DFT results

When the reaction O-H* + SiMe3(NMe2) → O-SiMe3* + HNMe2 (SiMe3(NMe2) = (dimethylamino)trimethylsilane) on aminated monoclinic HfO2(001) surface with 3.8 NH2 and 3.8 OH groups per nm² (all in bridging sites) (cell footprint 1.06 nm², gas pressure set to 10 Pa) is calculated with transition-state theory on r2SCAN+rVV10 (remark: this method missed its lab check on sticking probabilities; a lower path may exist; the slab has a lower form; with estimated vibrations), the log10 of the first-order pre-exponential factor for reaction of the adsorbed species in s⁻¹ at 250 °C is 10.9 and the base-10 logarithm of the unimolecular rate constant from the adsorbed state in s⁻¹ at 250 °C is -10.2.
We ran transition-state theory on r2SCAN+rVV10 on the reaction [Cl]* + Hf(NMe2)4 → NMe2* + [Cl]Hf(NMe2)3 (Hf(NMe2)4 = tetrakis(dimethylamido)hafnium) at a full inhibitor layer of chlorotrimethylsilane (bound by SiMe3Cl → SiC3H9* + Cl*; 2.0 per nm²) on bare tungsten(110) (cell footprint 1.48 nm², gas pressure set to 10 Pa) (remark: not checked against measurements; from a constrained structure, not a true saddle; with estimated vibrations) and found that its log10 of the first-order pre-exponential factor for reaction of the adsorbed species in s⁻¹ at 250 °C is 8.5 and its base-10 logarithm of the unimolecular rate constant from the adsorbed state in s⁻¹ at 250 °C is -2.5.
When the reaction Ru(dmbd)(CO)3 → Ru(dmbd)(CO)2* + CO* (Ru(dmbd)(CO)3 = tricarbonyl(2,3-dimethylbutadiene)ruthenium) at a full inhibitor layer of butanal (bound by butanal → C4H7O* + ½ H2; 5.6 per nm²) on clean TiN (100) facet (cell footprint 1.78 nm², gas pressure set to 10 Pa) is calculated with transition-state theory on r2SCAN+rVV10 (remark: not checked against measurements; a higher saddle may lie on the way; from a constrained structure, not a true saddle; the inhibitors move aside, over an unknown barrier; the true top may be higher; with estimated vibrations), the log10 of the first-order pre-exponential factor for reaction of the adsorbed species in s⁻¹ at 250 °C is 11.8 and the base-10 logarithm of the unimolecular rate constant from the adsorbed state in s⁻¹ at 250 °C is -16.1.
We ran transition-state theory on r2SCAN+rVV10 on the reaction Hf(NMe2)4 → Hf(NMe2)3* + NMe2* (Hf(NMe2)4 = tetrakis(dimethylamido)hafnium) at a full inhibitor layer of acetic acid (bound by AcOH → C2H3O2* + ½ H2; 7.6 per nm²), less one molecule per cell, on bare ruthenium(0001) (cell footprint 1.57 nm², gas pressure set to 10 Pa) (remark: not checked against measurements; a surface atom is drawn up, over an unknown barrier; from a constrained structure, not a true saddle; with estimated vibrations) and found that its log10 of the first-order pre-exponential factor for reaction of the adsorbed species in s⁻¹ at 250 °C is 8.6 and its base-10 logarithm of the unimolecular rate constant from the adsorbed state in s⁻¹ at 250 °C is -36.5.
When the reaction Mo(NMe2)4 → MoC8H24N4* (in which the surface's N-Si bond parts; Mo(NMe2)4 = tetrakis(dimethylamido)molybdenum) on a-Si3N4 with 4.3 NH2/nm² and 4.3 NH/nm² (cell footprint 1.16 nm², gas pressure set to 10 Pa) is calculated with transition-state theory on r2SCAN+rVV10 (remark: this method missed its lab check on sticking probabilities; a structure isn't fully relaxed; its edge-sharing tetrahedra may be unusually reactive; one patch of a glass that a learned potential made; the adsorbed and transition states count from slightly different forms of the surface; the slab has a lower form; with estimated vibrations), the log10 of the first-order pre-exponential factor for reaction of the adsorbed species in s⁻¹ at 250 °C is 11.9 and the base-10 logarithm of the unimolecular rate constant from the adsorbed state in s⁻¹ at 250 °C is -1.7.
When the reaction Hf(NMe2)4 → Hf(NMe2)3* + NMe2* (Hf(NMe2)4 = tetrakis(dimethylamido)hafnium) at a full inhibitor layer of bis(dimethylamino)dimethylsilane (bound by SiMe2(NMe2)2 + H* → SiC4H12N* + C2H7N; 1.4 per nm²), less one molecule per cell, on Cu native-oxide surrogate, Cu2O(100) with 5.6 bridging OH per square nanometer (cell footprint 1.43 nm², gas pressure set to 10 Pa) is calculated with transition-state theory on r2SCAN+rVV10 (remark: not checked against measurements; from a constrained structure, not a true saddle; with estimated vibrations), the log10 of the first-order pre-exponential factor for reaction of the adsorbed species in s⁻¹ at 250 °C is 13.1 and the base-10 logarithm of the unimolecular rate constant from the adsorbed state in s⁻¹ at 250 °C is 6.2.
We ran transition-state theory on r2SCAN+rVV10 on the reaction O-H* + MoO2Cl2 → O-MoO2Cl* + HCl at a full inhibitor layer of benzenethiol (bound by PhSH + OH* → C6H5S* + H2O; 2.7 per nm²), less one molecule per cell, on a-Al2O3 slab with 7.2 surface OH per nm² (cell footprint 1.11 nm², gas pressure set to 10 Pa) (remark: not checked against measurements; one patch of a glass that a learned potential made; the slab has a lower form; with estimated vibrations) and found that its log10 of the first-order pre-exponential factor for reaction of the adsorbed species in s⁻¹ at 400 °C is 13.2 and its base-10 logarithm of the unimolecular rate constant from the adsorbed state in s⁻¹ at 400 °C is 3.8.
When the reaction O-H* + SiH2(NEt2)2 → O-SiH(NEt2)2* + H2 (SiH2(NEt2)2 = bis(diethylamino)silane) on a-SiO2 slab with 4.1 surface OH per nm² (cell footprint 1.45 nm², gas pressure set to 10 Pa) is calculated with transition-state theory on r2SCAN+rVV10 (remark: this method missed its lab check on sticking probabilities; one patch of a glass that a learned potential made; the adsorbed and transition states count from slightly different forms of the surface; the slab has a lower form; with estimated vibrations), the log10 of the first-order pre-exponential factor for reaction of the adsorbed species in s⁻¹ at 250 °C is 11.5 and the base-10 logarithm of the unimolecular rate constant from the adsorbed state in s⁻¹ at 250 °C is -1.7.